amorphous oxide of In and Zn in the atomic ratio 2:1, O atom (bonded to 1 In and 3 Zn; 3.18 Å from the defect) at interstitial H (charge -1; as a hydroxyl; nearest metals Zn at 2.3 Å, In at 2.5 Å, In at 2.7 Å, In at 2.8 Å and In at 2.9 Å) by HSE06 on r2SCAN geometries (remark: such values missed their lab check; a learned potential made the glass; it may ionize in a larger cell; metals trap two of the electrons, and in HSE06 such forms are almost never as stable as charge +1) → oxygen-17 quadrupolar coupling C_Q -2.53 MHz
amorphous In-Ga-Zn-O (In:Ga:Zn = 4:1:1), O atom (bonded to 2 In and 2 Ga; 2.93 Å from the defect) at an O vacancy with one H 2.6 Å away (charge -1; as H on metal; the missing O was bonded to 3 In and 1 Zn; the metals nearest to the vacant site are Ga at 1.7 Å, In at 1.7 Å, In at 2.5 Å, In at 2.9 Å and Zn at 3.2 Å) by DFT-r2SCAN (remark: such values missed their lab check; a learned potential made the glass; metals trap two of the electrons, and in HSE06 such forms are almost never as stable as charge +1) → oxygen-17 quadrupolar coupling C_Q 3.41 MHz, asymmetry parameter η of the electric field gradient tensor 0.67
amorphous In-Ga oxide (In:Ga = 1:5), O atom (bonded to 2 In and 1 Ga; 3.68 Å from the defect) at an O vacancy holding one H (charge -1; as H on metal; the missing O was bonded to 1 In and 2 Ga; nearest metals Ga at 1.8 Å, In at 2.1 Å, Ga at 2.1 Å, Ga at 3.4 Å and Ga at 3.6 Å) by LAK on r2SCAN geometries (remark: such values missed their lab check; a learned potential made the glass; metals trap two of the electrons, and in HSE06 such forms are almost never as stable as charge +1) → oxygen-17 quadrupolar coupling C_Q 5.17 MHz
amorphous In-Ga-Zn-O (In:Ga:Zn = 1:3:2), O atom (bonded to 2 In and 2 Ga; 2.14 Å from the defect) at an O vacancy (charge +2; the missing O was bonded to 1 In, 1 Ga and 2 Zn; nearest metals Ga at 1.9 Å, Zn at 2.3 Å, Zn at 2.3 Å, In at 2.8 Å and Zn at 3.4 Å) by DFT-r2SCAN (remark: such values missed their lab check; a learned potential made the glass) → oxygen-17 quadrupolar coupling C_Q -2.48 MHz, asymmetry parameter η of the electric field gradient tensor 0.77
amorphous oxide of In and Zn in the atomic ratio 1:3, O atom (bonded to 1 In and 2 Zn; to 1 In and 3 Zn without the defect; 2.77 Å from the defect) at interstitial H (charge -1; as H on metal; nearest metals Zn at 1.6 Å, In at 1.9 Å, Zn at 2.7 Å, Zn at 3.0 Å and Zn at 3.1 Å) by DFT-r2SCAN (remark: such values missed their lab check; a learned potential made the glass; usually not the lowest form at this charge) → oxygen-17 quadrupolar coupling C_Q 4.67 MHz, asymmetry parameter η of the electric field gradient tensor 0.39
amorphous oxide of In and Ga in the atomic ratio 1:1, O atom (bonded to 3 Ga; 1.54 Å from the defect) at interstitial H (charge -1; as a hydroxyl; nearest metals Ga at 2.3 Å, Ga at 2.6 Å, In at 2.6 Å, Ga at 2.7 Å and In at 2.7 Å) by DFT-r2SCAN (remark: such values missed their lab check; a learned potential made the glass; metals trap two of the electrons, and in HSE06 such forms are almost never as stable as charge +1; includes a lasting rearrangement of the glass) → oxygen-17 quadrupolar coupling C_Q 4.60 MHz, asymmetry parameter η of the electric field gradient tensor 0.41
amorphous In-Ga-Zn oxide (In:Ga:Zn = 2:1:3), O atom (bonded to 2 In and 2 Zn; 3.00 Å from the defect) at interstitial H (charge -1; as H on metal; nearest metals Zn at 1.7 Å, Zn at 1.7 Å, Zn at 2.6 Å, Zn at 2.7 Å and Zn at 3.0 Å) by DFT-r2SCAN (remark: such values missed their lab check; a learned potential made the glass; usually not the lowest form at this charge; includes a lasting rearrangement of the glass) → oxygen-17 quadrupolar coupling C_Q 2.25 MHz, asymmetry parameter η of the electric field gradient tensor 0.70
amorphous In-Ga-Zn-O (In:Ga:Zn = 2:1:2), O atom (bonded to 1 Ga and 2 Zn at 1.80 to 1.96 Å), quenched structure 6, no defects by HSE06 on r2SCAN geometries (remark: such values missed their lab check; a learned potential made the glass) → oxygen-17 quadrupolar coupling C_Q 4.35 MHz
amorphous oxide of In and Ga in the atomic ratio 1:2, O atom (bonded to 1 In and 2 Ga at 1.78 to 2.05 Å), quenched structure 7, no defects by HSE06 on r2SCAN geometries (remark: such values missed their lab check; a learned potential made the glass) → oxygen-17 quadrupolar coupling C_Q 5.02 MHz
amorphous oxide of In and Zn in the atomic ratio 5:1, O atom (bonded to 4 In; 3.36 Å from the defect) at interstitial H (charge -1; as a hydroxyl; nearest metals In at 2.5 Å, In at 2.5 Å, In at 2.6 Å, In at 2.9 Å and In at 2.9 Å) by HSE06 on r2SCAN geometries (remark: such values missed their lab check; a learned potential made the glass; the structure isn't a minimum in HSE06; it may ionize in a larger cell; metals trap two of the electrons, and in HSE06 such forms are almost never as stable as charge +1; includes a lasting rearrangement of the glass) → oxygen-17 quadrupolar coupling C_Q 2.73 MHz
amorphous In-Ga-Zn oxide (In:Ga:Zn = 3:2:1), O atom (bonded to 4 In at 2.13 to 2.30 Å), defect-free, quenched sample 3 by HSE06 on r2SCAN geometries (remark: such values missed their lab check; a learned potential made the glass) → oxygen-17 quadrupolar coupling C_Q -1.59 MHz
amorphous oxide of In and Ga in the atomic ratio 2:1, O atom (bonded to 3 In at 2.08 to 2.19 Å), quenched structure 8, no defects by HSE06 on r2SCAN geometries (remark: such values missed their lab check; a learned potential made the glass) → oxygen-17 quadrupolar coupling C_Q 2.70 MHz